{"formula": "gaseous Ru(CO)4(PMe3)⁻", "case": "doublet, anion of: tetracarbonyl(trimethylphosphine)ruthenium", "xc": "ωB97X-D3(BJ)", "remark": "the ion is at best metastable", "shortest Ru-C distance (center to ligand) [Å]": 1.889, "longest Ru-C distance (center to ligand) [Å]": 2.148, "Ru-P distance [Å]": 2.277, "smallest C-Ru-C angle [degrees]": 86, "largest C-Ru-C angle [degrees]": 177, "smallest C-Ru-P angle [degrees]": 84}